Calculations on the reaction O-[C3H9Si]* + RuCpEt(CO)2 → O-Ru(C5H5)(CO)2* + [C3H9Si]Et (RuCpEt(CO)2 = dicarbonyl(cyclopentadienyl)(ethyl)ruthenium) at a full inhibitor layer of (dimethylamino)trimethylsilane (bound by SiMe3(NMe2) + H* → SiC3H9* + C2H7N; 2.8 per nm²), less one molecule per cell, on a-SiO2 (4.1 OH/nm²) (1.45 nm² cell, gas at 10 Pa) with transition-state theory on ωB97M-V//r2SCAN+rVV10 (remark: not checked against measurements; from a constrained structure, not a true saddle; one patch of a glass that a learned potential made; the slab has a lower form; with estimated vibrations) yield a log10 of the rate constant of the reaction from the adsorbed state in s⁻¹ (250 °C) of -34.4. Calculations on the reaction N-[C6H12BO2]* + MoO2Cl2 → N-MoOCl2(O[C6H12BO2])* at a full inhibitor layer of pinacolborane (bound by HBpin + H* → BC6H12O2* + H2; 1.7 per nm²) on a-Si3N4 with 4.3 NH2/nm² and 4.3 NH/nm² (1.16 nm² cell, gas at 10 Pa) with transition-state theory on optB88-vdW//r2SCAN+rVV10 (remark: not checked against measurements; its edge-sharing tetrahedra may be unusually reactive; one patch of a glass that a learned potential made; the slab has a lower form; with estimated vibrations) yield a log10 of the rate constant of the reaction from the adsorbed state in s⁻¹ (400 °C) of 2.1. With transition-state theory on rev-vdW-DF2//r2SCAN+rVV10, we obtain for the reaction Hf(NMe2)4 → Hf(NMe2)3* + NMe2* (Hf(NMe2)4 = tetrakis(dimethylamido)hafnium) at a full inhibitor layer of butylamine (bound by BuNH2 → C4H10N* + ½ H2; 6.1 per nm²) on bare tungsten(110) (1.48 nm² cell, gas at 10 Pa) (remark: not checked against measurements; a surface atom is drawn up, over an unknown barrier; from a constrained structure, not a true saddle; with estimated vibrations) a log10 of the rate constant of the reaction from the adsorbed state in s⁻¹ (250 °C) of -85.3. Calculations on the reaction AcOH → OAc* + H* (by O-H scission; AcOH = acetic acid) on a-Al2O3 (7.2 OH/nm²) (1.11 nm² cell, gas at 10 Pa) with transition-state theory on ωB97M-V//r2SCAN+rVV10 (remark: r2SCAN+rVV10 missed its lab check on sticking probabilities; includes a surface proton's move; one patch of a glass that a learned potential made; the slab has a lower form) yield a log10 of the rate constant of the reaction from the adsorbed state in s⁻¹ (250 °C) of 10.6. With transition-state theory on HSE06-D3(BJ)//r2SCAN+rVV10, we obtain for the reaction O-H* + Hf(MeCp)2Me(OMe) → O-Hf(MeCp)2(OMe)* + CH4 (Hf(MeCp)2Me(OMe) = methoxo(methyl)bis(methylcyclopentadienyl)hafnium) at a full inhibitor layer of bis(dimethylamino)dimethylsilane (bound by SiMe2(NMe2)2 + H* → SiC4H12N* + C2H7N; 1.7 per nm²), less one molecule per cell, on a-HfO2 (6.7 OH/nm²) (1.19 nm² cell, gas at 10 Pa) (remark: not checked against measurements; a spectator ligand has slipped on or left its metal; one patch of a glass that a learned potential made; with estimated vibrations) a log10 of the rate constant of the reaction from the adsorbed state in s⁻¹ (250 °C) of -5.6.